compound; symmetry; case; method; remark; result
wurtzite ZnO; P63mc; Ag on Zn's site next to interstitial H, charge +1, spin 1/2, about Cs symmetry, nucleus: H with 1 O at 0.97 Å and 1 Ag at 2.05 Å, part of the defect, 2.05 Å from the atom with the most spin; PBEsol on HSE06 geometries; sensitive to the k-mesh; "isotropic ¹H hyperfine coupling a -0.06 MHz; axial ¹H hyperfine coupling b (A∥ = a + 2b) 2.30 MHz; net spin on the atom (in its Voronoi cell) -0.003 electrons"
BN; F-43m; (S_N–H_i) defect complex, charge +1, spin 1/2, about Cs symmetry, nucleus: H with 1 N at 1.03 Å and 1 B at 1.34 Å, part of the defect, 1.34 Å from the atom with the most spin; PBEsol on HSE06 geometries; this charge is never the stable one; "isotropic ¹H hyperfine coupling a -1.52 MHz; axial ¹H hyperfine coupling b (A∥ = a + 2b) 45.6 MHz; net spin on the atom (in its Voronoi cell) 0.125 electrons"
wurtzite AlN; P63mc; (Ti_Al–H_i) defect complex, charge -1, spin 1/2, about Cs symmetry, nucleus: H with 1 Ti at 1.73 Å and 2 Al at 1.79 Å, part of the defect, 1.73 Å from the atom with the most spin; hybrid DFT (HSE06); -; "isotropic ¹H hyperfine coupling a -22.6 MHz; axial ¹H hyperfine coupling b (A∥ = a + 2b) 12.5 MHz; net spin on the atom (in its Voronoi cell) 0.039 electrons; net s spin on the atom (in its PAW sphere) -0.006 electrons; net p spin on the atom (in its PAW sphere) 0.001 electrons"
HfZrO4; Pc; Y on Hf's site next to interstitial H, polar orthorhombic phase, Hf and Zr in alternate (001) planes, charge -1, spin 1/2, about C1 symmetry, nucleus: H with 1 O at 1.02 Å, 1 Y at 2.41 Å, 1 Hf at 2.42 Å and 1 Zr at 2.57 Å, part of the defect, 2.57 Å from the atom with the most spin; PBEsol on HSE06 geometries; this charge is never the stable one; "isotropic ¹H hyperfine coupling a 38.3 MHz; axial ¹H hyperfine coupling b (A∥ = a + 2b) 16.0 MHz; net spin on the atom (in its Voronoi cell) 0.205 electrons"
ferroelectric orthorhombic HfO2; -; (Mg_Hf–H_i) defect complex, charge 0, spin 1/2, about C1 symmetry, nucleus: H with 1 O at 0.98 Å, 1 Mg at 2.16 Å and 1 Hf at 2.52 Å, part of the defect, 2.99 Å from the atom with the most spin; DD-PBE0 on HSE06 geometries; "this charge is never the stable one; the electron may be partly the host's own"; "isotropic ¹H hyperfine coupling a -0.24 MHz; axial ¹H hyperfine coupling b (A∥ = a + 2b) 2.32 MHz; net spin on the atom (in its Voronoi cell) 0.000 electrons"